## silicon (100)-(2×1) surface with one NH2 group and one hydrogen atom per dimer and the groups lined up on one side of the row, band of the symmetric Mo-O stretch of O bonded to Mo (one mode per cell) at the reacting site after the step N-H* + MoO2Cl2 → N-MoO2Cl* + HCl, computational cell 1.2 nm² in area
r2SCAN+rVV10 results
remark: not checked against measurements; this method's intensities are noisy on Si and Ge, and weak ones by twofold or more; the product may have lower forms
infrared band strength per cell for out-of-plane polarisation: 0.8 km/mol

## W(110), with half a layer of O in threefold hollows (2×1), etch step HCl(g) → Cl (on 3 W) + H (on 1 O) (HCl splitting its H-Cl bond, starting over W and O), periodic surface cell, 1.13 nm² in area
RPBE//r2SCAN+rVV10 results
remark: not checked against measurements
energy of adsorption before the reaction step (negative if bound): 0.12 eV
reaction energy ΔEr from the isolated reactants to the product: -0.32 eV

## reduced-density amorphous InGaZnO4 (ρ = 5.53 g cm⁻³), O atom (bonded to 1 In, 1 Ga and 1 Zn at 1.79 to 2.08 Å), non-defective cell, melt-quench realization 6
LAK on r2SCAN geometries results
remark: such values missed their lab check; a learned potential made the glass
C_Q(¹⁷O): 4.82 MHz

## a free-standing (110) film of 7 cation layers cut from polar orthorhombic (Pca21) HfO2, polar axis c, bare
r2SCAN+rVV10 results
remark: not checked against measurements
cation layer 1 effective coordination number (layers numbered from the higher-vacuum-level side): 4.5
cation layer 2 effective coordination number (layers numbered from the higher-vacuum-level side): 6.7
cation layer 3 effective coordination number (layers numbered from the higher-vacuum-level side): 6.7
cation layer 4 effective coordination number (layers numbered from the higher-vacuum-level side): 6.8
cation layer 5 effective coordination number (layers numbered from the higher-vacuum-level side): 6.9
cation layer 6 effective coordination number (layers numbered from the higher-vacuum-level side): 6.7

## bare Ru(0001), C atom (in C12H13Ru; bonded to H, 2 C and Ru; C-C 1.44 to 1.52 Å, C-Ru 2.19 Å) of reacted (benzene)(1,3-cyclohexadiene)ruthenium (split into C12H13Ru (on Ru) and H (on Ru)), coverage 0.99 per nm²
r2SCAN ΔSCF on r2SCAN+rVV10 geometries results
remark: not checked against measurements; other products may be lower
core-level C 1s binding-energy shift (relative to C bonded to H, 2 C and Ru in gaseous Ru(C6H6)(chd), 1.43, 1.52 and 2.16 Å from its heavy neighbours, after adding the adsorbate-free surface's work function): -0.32 eV
initial-state part of the C 1s shift (relative to C bonded to H, 2 C and Ru in gaseous Ru(C6H6)(chd), 1.43, 1.52 and 2.16 Å from its heavy neighbours, after adding the adsorbate-free surface's work function): 1.91 eV
final-state (screening) part of the C 1s shift (relative to C bonded to H, 2 C and Ru in gaseous Ru(C6H6)(chd), 1.43, 1.52 and 2.16 Å from its heavy neighbours, after adding the adsorbate-free surface's work function): -2.23 eV

## gas-phase reaction BeF2 → BeF + F
a collision-limit estimate on CCSD(T)//PBE0-D3(BJ) results
remark: not checked against measurements
log10 of an upper bound on the high-pressure rate constant in s⁻¹ at 200 °C: -60.1
log10 of an upper bound on the high-pressure rate constant in s⁻¹ at 300 °C: -46.6
log10 of an upper bound on the high-pressure rate constant in s⁻¹ at 400 °C: -37.2

## GaP [F-43m], P vacancy at the antiphase boundary on (110), after sliding sideways from the ideal structure, charge +1
r2SCAN (VASP) results
remark: not checked against measurements; the reference site may not be converged
ΔE_seg (site adjacent to the fault plane, nearest position, negative = segregation favored): -0.830 eV

## monoclinic Ga2O3, F-vacancy pair (F_{O}–V_{Ga}), charge -1, spin 1/2, on the Ga site with 4 O at a mean 1.84 Å and the O site with 3 Ga at a mean 1.91 Å, about Cs symmetry, nucleus: Ga with 6 O at 1.96 to 2.04 Å, part of the defect, 3.71 Å from the atom with the most spin
PBEsol on HSE06 geometries results
remark: the isotropic part lacks core polarization
Fermi contact term for ⁶⁹Ga: -13.2 MHz
Ga-69 dipolar hyperfine constant A_dip (A∥ = A_iso + 2A_dip): 0.33 MHz

## amorphous MoO3 with an OH density of 4.1 nm⁻², as a model of native Mo oxide, inhibitor layer of butanethiol (bound by BuSH + OH* → C4H9S* + H2O), 1.46 nm² of surface per supercell
optB88-vdW//r2SCAN+rVV10 results
remark: r2SCAN+rVV10 missed its lab check on layers' densities and losses; one patch of a glass that a learned potential made; this layer may not form
reaction energy per added molecule from 0 to 0.7 per nm²: -0.16 eV
reaction energy per added molecule from 0.7 to 1.4 per nm²: -0.48 eV
reaction energy per added molecule from 1.4 to 2 per nm²: -0.25 eV
reaction energy per added molecule from 2 to 2.7 per nm²: -0.05 eV
reaction energy per added molecule from 2.7 to 3.4 per nm²: -0.75 eV

## Al2O3 (amorphous, 7.2 surface F per nm²), F atom (bonded to W; one of 3 alike) of intact adsorbed WF6, at a coverage of 0.90/nm²
PBEsol ΔSCF on r2SCAN+rVV10 geometries results
remark: not checked against measurements; one small patch, and a learned potential made the glass; the surface is metastable, as it has a lower form; a bond of the surface opens; less sure, as electrons probably drifted into a level that the hole pulls down
ΔBE(F 1s) vs. F bonded to W in WF6(g): -1.01 eV

## atomic Si adsorbed on Si-terminated NbSi2(10-12)
RPBE//rev-vdW-DF2 results
remark: the same calculation in rev-vdW-DF2 missed its lab check
ΔEf [SiH4(g)/H2(g) reference]: -0.14 eV

## gaseous PbH3, name: lead trihydride
ωB97X-D3(BJ) results
zero-point energy: 0.456 eV

## amorphous gallium-zinc oxide (1:2 Ga:Zn), O atom (bonded to 1 Ga and 2 Zn; 2.76 Å from the defect) at interstitial H (charge -1; as H on metal; nearest metals Ga at 1.5 Å, Zn at 2.2 Å, Zn at 2.3 Å, Zn at 2.9 Å and Zn at 3.4 Å)
HSE06 on r2SCAN geometries results
remark: such values missed their lab check; a learned potential made the glass; usually not the lowest form at this charge; the sign means little, as η is near 1
C_Q(¹⁷O): 4.10 MHz

## the second transition state in the aqueous cleavage of the Si-N bond of SiF2-NH in the ring SiF2NH(SiH2NH)2 (a cluster model of silicon nitride) by F⁻, 3 further explicit waters, etchant at 1 mol/L, associative path; at this point: 2 H transfers
ωB97M-V/SMD//B3LYP-D4 results
Wiberg bond index of the Si–N bond to the leaving group: 0.54
IAO partial charge of the central Si: 1.87 e
IAO partial charge of the leaving nitrogen atom: -1.11 e

## one Pd atom on free-standing monolayer h-BN with a four-atom hole (one N and its three neighbours), where it lands
r2SCAN+rVV10 results
Bader charge of Pd: 0.82 e
Hirshfeld spin moment of Pd: 0.26 Bohr magnetons
total spin moment of the cell: 2 Bohr magnetons
shortest Pd–N interatomic distance: 1.88 Å

## wurtzite ZnO, N-vacancy pair (N_{O}–V_{Zn}), charge -2, spin 1/2, about Cs symmetry, nucleus: O with 3 Zn at 1.88 to 1.89 Å, 3.6 Å from the atom with the most spin, mean of 2 alike
DFT-HSE06 results
smallest-magnitude principal value of the ¹⁷O hyperfine tensor: -0.63 MHz
intermediate-magnitude principal value of the ¹⁷O hyperfine tensor: -0.64 MHz
largest-magnitude principal value of the ¹⁷O hyperfine tensor: -3.04 MHz
core-polarization contribution to the ¹⁷O isotropic hyperfine coupling constant: 0.50 MHz

## rubidium-intercalated graphite (RbC8), r2SCAN-relaxed structure, a < b < c
LAK + Boltzmann transport with a constant relaxation time results
remark: the same calculation in r2SCAN missed its lab check on Hall coefficients for a constant mean free path; so anisotropic that a polycrystal's value can lie far from the mean
normal Hall coefficient at 295 K (low field along a, negative for n-type conduction): -6.69 ×10⁻¹⁰ m³/C
ordinary Hall effect (OHE) coefficient in a weak b-axis magnetic field at 295 K (negative for electrons): 3.85 ×10⁻¹⁰ m³/C
ordinary Hall coefficient R0 in the low-field limit (T = 295 K, H ∥ c, negative for electrons): 2.75 ×10⁻¹⁰ m³/C
directionally averaged low-field Hall coefficient R0 at T = 295 K: -0.030 ×10⁻¹⁰ m³/C

## He + La system (two neutral atoms in free space), lowest state identified, spin-unrestricted SCF
scalar-relativistic r2SCAN results
number of unpaired electrons (nα − nβ) at r = 0.15 Å: 3
number of unpaired electrons (nα − nβ) at r = 0.2 Å: 3
number of unpaired electrons (nα − nβ) at r = 0.25 Å: 3
number of unpaired electrons (nα − nβ) at r = 0.3 Å: 3
number of unpaired electrons (nα − nβ) at r = 0.35 Å: 1
number of unpaired electrons (nα − nβ) at r = 0.5 Å: 3

## stack of N-terminated rock-salt TiN(111) (bottom) and fcc Cu(111) (top), layers listed bottom to top, 9:13 commensurate supercell, up to 0.8% strain, close-packed directions misaligned by 14° between successive crystals
DFT-r2SCAN results
remark: an idealized interface
net charge per unit area of the bottom TiN from Bader analysis: -4.5 e/nm²
Bader charge per area on the upper Cu (positive = electron loss): 4.5 e/nm²

## Cu [Fm-3m, No. 225], Cu-site Pt at the energy barrier top for 1/6[11-2] shear on (111)
DFT-r2SCAN results
Q_Bader(Pt), site nearest the fault plane: -0.73 e
shortest interatomic distance from Pt at the site adjacent to the fault plane (closest site): 2.527 Å
Bader charge on Pt in the bulk-like region far from the fault: -0.74 e
dNN(Pt) far from the fault: 2.57 Å
defect relaxation volume away from the fault, in the bulk-like region: 4.8 Å3

## P42/nmc tetragonal Hf0.5Zr0.5O2, Sr on 6.25% of cation sites, compensating O vacancies on 3.12% of O sites, fully relaxed Hf15Zr15Sr2O62 supercell, one special quasi-random structure
r2SCAN+rVV10 results
remark: not checked against measurements; the tetragonal cell is distorted, and is tetragonal only on average
shortest edge length of the pseudo-cubic unit cell: 5.109 Å
intermediate edge length of the pseudocubic cell: 5.121 Å
long-axis lattice parameter of the pseudocubic cell: 5.168 Å

## OH-terminated amorphous SiO2 (4.1 OH nm⁻²), pentakis(dimethylamido)tantalum adsorbed on a full inhibitor layer of (dimethylamino)trimethylsilane (bound by SiMe3(NMe2) + H* → SiC3H9* + C2H7N; 2.8 per nm²), less one molecule per cell,, surface cell area 1.45 nm², p = 10 Pa
transition-state theory on r2SCAN+rVV10 results
remark: not checked against measurements; one patch of a glass that a learned potential made; the slab has a lower form; with estimated vibrations
log10 of the equilibrium fractional coverage of the molecular (non-dissociated) precursor state at 250 °C, ignoring its reactions: -9.9

## baddeleyite (ZrO2), Zr-site Al (Al_{Zr}), charge 0, spin 1/2, about C1 symmetry, nucleus: Zr with 7 O at 2.04 to 2.30 Å, 4.77 Å from the atom with the most spin
DFT-HSE06 results
remark: a lower, rearranged state exists; the isotropic part lacks core polarization
axial hyperfine parameter b of ⁹¹Zr (defined by A∥ = a + 2b): -0.50 MHz

## CaSi [Cmcm], off-center Cl on Ca's site
LAK + defect scattering theory results
remark: not checked against measurements
isotropic average of the dilute-limit defect resistivity per at.%: 83.0 μΩ cm per at.%

## CoSi2 [Fm-3m, No. 225], fluorite structure, equibiaxial tensile strain in the (100) plane, relaxed along the plane normal
DFT-r2SCAN results
strain energy at 0.8% biaxial strain: 1.1 meV/atom
strain energy at 2% biaxial strain: 7.0 meV/atom
strain energy at 4% biaxial strain: 28.9 meV/atom
strain energy at 6% biaxial strain: 65.2 meV/atom
strain energy at 8% biaxial strain: 115.2 meV/atom
strain energy at 10% biaxial strain: 177.7 meV/atom

## monoclinic (P21/c) ZrO2 with Sc on 12.5% of the cation sites and compensating vacancies on 3.12% of the O sites, stress-free, one quasi-random Zr28Sc4O62 cell
r2SCAN+rVV10 results
Z*(Sc), mean: 3.91 e
Z*(Zr), mean: 5.23 e
Z*(O), mean: -2.61 e

## amorphous indium gallium zinc oxide with an atomic ratio of In:Ga:Zn = 5:1:3, Zn atom (bonded to 4 O; to 5 O without the defect; 2.54 Å from the defect) at an O vacancy holding one H (charge +1; as H on metal; the missing O was bonded to 2 In, 1 Ga and 1 Zn; nearest metals Ga at 2.0 Å, In at 2.3 Å, In at 2.5 Å, Zn at 2.5 Å and In at 3.4 Å)
DFT-r2SCAN results
remark: such values missed their lab check; a learned potential made the glass
C_Q(⁶⁷Zn): 39.9 MHz
asymmetry parameter of the nuclear quadrupole interaction: 0.74

## amorphous indium-zinc oxide (1:1 In:Zn), O atom (bonded to 2 In and 2 Zn; 3.58 Å from the defect) at an O vacancy (charge +2; the missing O was bonded to 4 In; nearest metals In at 2.3 Å, In at 2.3 Å, In at 2.3 Å, In at 2.5 Å and In at 3.3 Å)
DFT-r2SCAN results
remark: such values missed their lab check; a learned potential made the glass; the structure isn't a minimum in HSE06; includes a lasting rearrangement of the glass
C_Q(¹⁷O): 3.11 MHz
asymmetry parameter of the nuclear quadrupole interaction: 0.89

## reaction 3 IrF6(g) + 19 SiH2I2(g) → Ir3Si5(s) + 9/2 SiF4(g) + 19/2 SiI4(g) + 19 H2(g)
ωB97M-V with measured sublimation enthalpies and rev-vdW-DF2's formation energy of the solid results
remark: this method missed its lab check
reaction enthalpy at 298 K: -51.61 eV

## β-Si3N4(0001) with 6.0 NH2 and 6.0 NH per nm², Hf atom (in Cl2Hf; bonded to 2 Cl, and to 4 N of the surface) of the adsorbed product of the step N-H* + N-HfCl3* → (N)2HfCl2* + HCl (earlier: HfCl4 binds at N-H and loses Cl as HCl), coverage 0.67 per nm²
r2SCAN ΔSCF on r2SCAN+rVV10 geometries results
remark: not checked against measurements; the product may have lower forms; less sure for a transition metal in a compound
Hf 4f7/2 binding energy shift relative to Hf bonded to 4 Cl in gas-phase HfCl4: -4.17 eV
Hf 4f7/2 XPS shift due to initial-state effects, relative to Hf with 4 bonded Cl neighbors in HfCl4 vapor: -2.85 eV
electronic relaxation part of the hafnium 4f7/2 XPS shift, referenced to Hf attached to 4 Cl in HfCl4 vapour: -1.32 eV

## reaction TaCl3* → TaCl2* + Cl* on ε-TaN(10-11)
non-spin-polarized r2SCAN+rVV10//rev-vdW-DF2 results
remark: the same calculation in rev-vdW-DF2 missed its lab check; these minima needn't be the lowest
ΔE‡_fwd relative to the local minimum adjoining the TS on the reactant side: 0.100 eV
reverse barrier from the local minimum just after the transition state: 0.651 eV

## pristine TiN(100), reaction IMe → C5H7N2* + H* (by C-H scission, on the surface's metal atoms; IMe = 1,3-dimethylimidazol-2-ylidene), surface cell area 1.16 nm², p = 10 Pa
transition-state theory on r2SCAN+rVV10 results
remark: this method missed its lab check on sticking probabilities; assumes that the H is carried off
log10 of the site-normalized net reaction rate in s⁻¹ at 150 °C, with competing channels neglected: -3.4
log10 of the site-normalized net reaction rate in s⁻¹ at 250 °C, with competing channels neglected: -0.4
log10 of the site-normalized net reaction rate in s⁻¹ at 350 °C, with competing channels neglected: 0.2
log10 of the site-normalized net reaction rate in s⁻¹ at 450 °C, with competing channels neglected: 0.1